Relaxed structures from a DFT study of the reaction MoO2Br2* → MoOBr2* + O* on Si-terminated tetragonal MoSi2(112) precovered with 7.3 H per nm²

They can include metastable forms and reference structures, such as a clean host or a free molecule. Learned potentials proposed many of the starting structures, and made any amorphous part.

A slab (H9Mo24Si60), relaxed in rev-vdW-DF2 with the first 48 atoms held:
93
Lattice="12.8556 0 0 -3.222 9.6417 0 0 0 25" pbc="T T F"
Si 3.178 3.18 6
Si 9.606 3.18 6
Si -0.039 6.394 6
Si 6.389 6.394 6
Si 3.172 9.608 6
Si 9.6 9.608 6
Si 5.609 2.397 6.673
Si 12.036 2.397 6.673
Si 2.392 5.611 6.673
Si 8.82 5.611 6.673
Si -0.825 8.825 6.673
Si 5.603 8.825 6.673
Mo 1.581 1.583 7.321
Mo 8.009 1.583 7.321
Mo 4.793 4.797 7.321
Mo 11.22 4.797 7.321
Mo 1.576 8.011 7.321
Mo 8.004 8.011 7.321
Si 3.982 0.769 7.968
Si 10.41 0.769 7.968
Si 0.765 3.983 7.968
Si 7.193 3.983 7.968
Si 3.977 7.197 7.968
Si 10.404 7.197 7.968
Si 3.196 3.199 8.641
Si 9.624 3.199 8.641
Si -0.02 6.413 8.641
Si 6.407 6.413 8.641
Si 3.191 9.627 8.641
Si 9.619 9.627 8.641
Mo 5.597 2.385 9.289
Mo 12.024 2.385 9.289
Mo 2.38 5.599 9.289
Mo 8.808 5.599 9.289
Mo -0.836 8.813 9.289
Mo 5.591 8.813 9.289
Si 1.57 1.571 9.937
Si 7.997 1.571 9.937
Si 4.781 4.785 9.937
Si 11.209 4.785 9.937
Si 1.564 7.999 9.937
Si 7.992 7.999 9.937
Si 4 0.787 10.609
Si 10.428 0.787 10.609
Si 0.784 4.001 10.609
Si 7.212 4.001 10.609
Si 3.995 7.215 10.609
Si 10.423 7.215 10.609
Mo 3.204 3.179 11.269
Mo 9.604 3.202 11.278
Mo -0.037 6.418 11.272
Mo 6.414 6.41 11.327
Mo 3.169 9.624 11.283
Mo 9.631 9.619 11.26
Si 5.613 2.378 11.885
Si 12.038 2.404 11.869
Si 2.387 5.609 11.869
Si 8.79 5.639 11.868
Si -0.825 8.827 11.867
Si 5.617 8.815 11.921
Si 4.755 4.758 12.637
Si 8.046 8.077 12.621
Si 1.567 1.586 12.736
Si 7.995 1.589 12.698
Si 11.255 4.774 12.679
Si 1.572 7.998 12.742
Mo 10.445 0.815 13.119
Mo 0.787 4.012 13.127
Mo 3.998 0.789 13.228
Mo 7.222 4.013 13.225
Mo -2.417 7.242 13.164
Mo 4 7.204 13.177
Si 9.645 3.067 13.883
Si 3.118 3.24 13.858
Si 6.325 6.299 13.877
Si -0.068 6.383 13.86
Si 3.11 9.614 13.875
Si 9.579 9.597 13.86
Si 9.256 5.39 14.28
Si -0.608 2.321 14.486
Si 5.424 2.664 14.501
Si 2.269 5.828 14.482
Si -0.809 8.862 14.502
Si 5.389 9.282 14.483
H 4.75 6.597 14.711
H 7.099 7.252 14.778
H 3.637 0.622 14.935
H 6.99 3.7 14.939
H -0.699 2.299 15.993
H 5.378 2.557 15.998
H 2.296 5.761 15.986
H -0.88 8.768 16
H 5.44 9.02 15.971
